Within r²SCAN+rVV10, ZnCl2 adsorbed on hydroxylated wurtzite ZnO(10-10), with 3.0 terminal OH, 3.0 bridging OH and 3.0 H2O per nm² (coverage 0.75 per nm², intact) (remark: a bond of the surface opens) is found to have an energy cost of deforming the surface to its adsorbed geometry of 1.31 eV, a deformation energy of the adsorbate of 1.06 eV, an interaction energy of the deformed adsorbate and surface of -4.61 eV, a nonlocal dispersion contribution to the adsorption energy of -0.37 eV, a change in zero-point energy upon adsorption of 0.02 eV and a largest harmonic wavenumber of the adsorbed species of 338 cm-1. one aluminum atom on free-standing monolayer 1H-MoS₂ with one molybdenum vacancy was studied in rev-vdW-DF2 on r²SCAN+rVV10 geometries (remark: the same calculation in r2SCAN+rVV10 missed its lab check), where its Eb at the lowest-energy site, relative to the free atom (positive = bound) equals 7.20 eV and its energy at the most stable site relative to an adatom on the pristine sheet equals -5.71 eV. neutral Si–N hydrolysis of Si(NH₂)F₂-NHSiH₃ (Si3N4 cluster model) in water (microsolvated by 3 additional waters, in pure water, associative channel, not the lowest located) was studied in ωB97M-V/SMD//B3LYP-D4 (remark: this method missed its lab check; the vibrations don't confirm a saddle; ωB97M-V's Si-N barriers are far below those from measured etch rates), where its Gibbs free energy barrier at 25 °C (largest rise from the reactants or any preceding minimum) equals 72.6 kJ/mol. The reaction O-H* + Ru(EtCp)2 → O-Ru(EtCp)* + EtCpH (Ru(EtCp)2 = bis(ethylcyclopentadienyl)ruthenium) at a full inhibitor layer of acetic acid (bound by AcOH + OH* → C2H3O2* + H2O; 6.7 per nm²), less one molecule per cell, on amorphous HfO₂ with 6.7×10¹⁴ OH/cm² (in-plane cell area 1.19 nm², pressure of the gas 10 Pa) was studied in transition-state theory on optB88-vdW//r²SCAN+rVV10 (remark: not checked against measurements; a surface atom is drawn up, over an unknown barrier; one patch of a glass that a learned potential made; other bonds change too; with estimated vibrations), where its Ea for desorption of the gaseous product (Arrhenius, 250 °C) equals 1.18 eV and its log10 of the desorption rate constant of the gaseous product in s⁻¹ at 250 °C equals 7.3.